crystal  space group  case  theory  remark  result  experiment
Se on S's site in free-standing monolayer 1T-SnS2  -  -  dielectric-dependent range-separated hybrid r2SCAN  one charge is never the lowest in HSE06 (negative U); a charge is only barely stable; such values missed their lab check  double donor level (+/2+) above Ev 0.83 eV; double donor level (+/2+) below Ec 2.76 eV; vacuum-referenced (+2/+1) charge transition level -7.20 eV  -
ferroelectric orthorhombic hafnium oxide  -  hafnium-site molybdenum  G₀W₀@r2SCAN + r2SCAN relaxation energies  less sure for a partly filled d or f shell; the host's gap may be too narrow; not converged with the cell's size; not checked against measurements  double donor level (+/2+) above Ev 2.26 eV  -
a vacancy of Pt in free-standing monolayer 1T-PtSe2  -  -  dielectric-dependent range-separated hybrid r2SCAN  depends on the cell's size; such values missed their lab check  donor level (0/+) above Ev 0.65 eV; donor level (0/+) below Ec 1.82 eV; vacuum-referenced (+1/0) charge transition level -5.79 eV  -
wurtzite GaN  P63mc  Na on Ga's site, in its lowest form at each charge  DD-r2SCAN  not checked against measurements  acceptor level (-/0) above Ev 1.16 eV; pressure derivative of the (0/-1) level position above the valence-band maximum -3 meV/GPa; pressure coefficient of the energy separation from the (0/-1) level up to the CBM 40 meV/GPa  -
Ta3N5  Cmcm  Ga on Ta's site, on the 8f site with 6 N neighbours at a mean 2.09 Å  DD-RSH-CAM  -  double donor level (+/2+) above Ev 1.07 eV; double donor level (+/2+) below Ec 1.23 eV  -
O-site N in amorphous In-Zn mixed oxide ([In]:[Zn] = 5:1)  -  at an O site originally bonded to Zn at 2.04 Å, In at 2.27 Å, In at 2.32 Å, In at 2.43 Å, In at 2.53 Å  HSE06  a learned potential made the glass; not checked against measurements, and a related check on crystals missed; one site in one model  transition level (-/+) above Ev 1.58 eV  -
Dy2O3  Ia-3  S on O's site  DD-RSH-CAM  a charge may not be stable; the host's gap may be too wide; 4f levels left out  double acceptor level (2-/-) above Ev 6.68 eV; double acceptor level (2-/-) below Ec 0.05 eV  -
zinc-blende InSb  F-43m  Ge on In's site  HSE06 + a hydrogenic model with r2SCAN's band mass  an unsure finite-size correction; spin-orbit coupling matters here, and is left out; this method missed its lab check  donor level (0/+) above Ev 0.36 eV; donor level (0/+) below Ec 0.00 eV  -
substitutional S on the Ge site in a freestanding puckered GeS monolayer  -  -  dielectric-dependent range-separated hybrid r2SCAN  the same atoms are lower as another defect; a charge is only barely stable; such values missed their lab check  donor level (0/+) above Ev 0.54 eV; donor level (0/+) below Ec 2.92 eV; vacuum-referenced (+1/0) charge transition level -5.60 eV  -
tungstenite (tungsten disulfide)  P6_3/mmc  tungsten-site niobium  DD-RSH-CAM  may be too deep; less sure for a partly filled d or f shell; this method missed its lab check  acceptor level (-/0) above Ev 0.16 eV; acceptor level (-/0) below Ec 1.46 eV  -
wurtzite AlN  P63mc  vacancy of Al, net spin 2 μB at charge -1 and 1 μB at charge -2  DD-r2SCAN  -  double acceptor level (2-/-) above Ev 2.96 eV; double acceptor level (2-/-) below Ec 3.69 eV  -
In_Mo in free-standing monolayer 2H-MoSe2  -  -  r2SCAN+rVV10  such values missed their lab check  double acceptor level (2-/-) above Ev 1.80 eV; double acceptor level (2-/-) below Ec -0.23 eV; vacuum-referenced (-1/-2) charge transition level -3.78 eV  -
rutile germanium dioxide  -  oxygen-site arsenic  r2SCAN with HSE06 band edges  the host's gap may be too narrow; the carriers probably lie mostly on the host's atoms; this method missed its lab check  donor level (0/+) above Ev 2.60 eV; donor level (0/+) below Ec 1.15 eV; acceptor level (-/0) above Ev 3.58 eV; acceptor level (-/0) below Ec 0.18 eV  -
CaF2  Fm-3m  interstitial C  HSE06  a lower state may be missing; the host's gap may be too narrow; this method missed its lab check  double acceptor level (2-/-) above Ev 7.33 eV; double acceptor level (2-/-) below Ec 2.11 eV; triple acceptor level (3-/2-) above Ev 8.83 eV; triple acceptor level (3-/2-) below Ec 0.61 eV  -
one Ti adatom on the Se-terminated face of free-standing Janus WSSe monolayer (2H phase)  -  -  rev-vdW-DF2  the same atoms are lower as another defect; such values missed their lab check  donor level (0/+) above Ev 0.72 eV; donor level (0/+) below Ec 1.02 eV; vacuum-referenced (+1/0) charge transition level -4.92 eV; acceptor level (-/0) above Ev 1.76 eV; acceptor level (-/0) below Ec -0.01 eV; vacuum-referenced (0/-1) charge transition level -3.88 eV  -
substitutional Sb on the Sn site in a freestanding puckered SnSe monolayer  -  -  HSE06  such values missed their lab check  transition level (-/+) above Ev 1.02 eV; transition level (-/+) below Ec 0.58 eV; vacuum-referenced (+1/-1) charge transition level -3.75 eV  -
C substituting for S in free-standing monolayer 1T-ZrS2  -  -  HSE06  the same atoms are lower as another defect; one charge is never the lowest in HSE06 (negative U); such values missed their lab check  donor level (0/+) above Ev 0.90 eV; donor level (0/+) below Ec 1.16 eV; vacuum-referenced (+1/0) charge transition level -6.21 eV; acceptor level (-/0) above Ev 1.57 eV; acceptor level (-/0) below Ec 0.48 eV; vacuum-referenced (0/-1) charge transition level -5.54 eV  -
GeSi3  P-4m2  Y on Si's site, an ordered alloy, on the 2g site with 2 Si + 2 Ge neighbours at a mean 2.38 Å  HSE06  this method missed its lab check  transition level (-/+) above Ev 0.26 eV; transition level (-/+) below Ec 0.67 eV  -
polar orthorhombic zirconia  -  interstitial nitrogen atom  HSE06  a lower state may be missing; the host's gap may be too narrow; this method missed its lab check  transition level (+/3+) above Ev 1.62 eV; transition level (+/3+) below Ec 3.91 eV; donor level (0/+) above Ev 2.27 eV; donor level (0/+) below Ec 3.25 eV; acceptor level (-/0) above Ev 2.83 eV; acceptor level (-/0) below Ec 2.69 eV  -
cubic aluminum phosphide  -  aluminum-site antimony  G₀W₀@r2SCAN + r2SCAN relaxation energies  not converged with the cell's size; not checked against measurements  double donor level (+/2+) above Ev 1.37 eV; donor level (0/+) above Ev 1.89 eV  -
additional indium atom in an amorphous SiBCN matrix containing 8% hydrogen  -  mean of per-cell minimum-energy sites  r²SCAN  not checked against measurements; the glass is a bond-switching model; the guest binds to a flaw of the glass in some cells; a charge between them is left out, as it didn't stay on the guest  transition level (+/3+) above Ev 0.25 eV  -
Sn_Te in free-standing monolayer 2H-MoTe2  -  -  rev-vdW-DF2  such values missed their lab check  double acceptor level (2-/-) above Ev 1.33 eV; double acceptor level (2-/-) below Ec -0.23 eV; vacuum-referenced (-1/-2) charge transition level -3.75 eV  -
AlAs (aluminum arsenide)  -  arsenic-site hydrogen  r2SCAN with HSE06 band edges  -  transition level (0/2+) above Ev 0.91 eV; transition level (0/2+) below Ec 1.18 eV  -
GaSb (gallium antimonide)  -  gallium-site zinc  DD-RSH-CAM + a hydrogenic model with r2SCAN's band mass  an unsure finite-size correction; spin-orbit coupling matters here, and is left out; this method missed its lab check  acceptor level (-/0) above Ev 0.02 eV; acceptor level (-/0) below Ec 1.00 eV  GaSb (zincblende, F-43m): defect level above the valence band = 0.02 eV (for Zn, acceptor), defect level above the valence band = 0.037 eV (for Zn, acceptor, approximate)